r²SCAN gives the metal atom (of those within 4 Å) whose 1s level changes most at interstitial H (charge +1) in low-density amorphous structure of InGaZnO<sub>4</sub> at 5.24 grams per cubic centimetre (remark: such values missed their lab check, which had only other elements; a learned potential made the glass; some sites include a lasting rearrangement of the glass) a 6-site mean of the magnitude of C_Q = eQV_zz/h for In-115 where the atom in question is In of 228 MHz, a ¹¹⁵In nuclear quadrupole coupling constant C_Q (absolute value, minimum over 6 indium sites) of 147 MHz, a max abs(C_Q) for ¹¹⁵In over 6 sites where that atom is In of 255 MHz and a SD (1σ) of abs(C_Q) for ¹¹⁵In over 6 In sites of 40 MHz.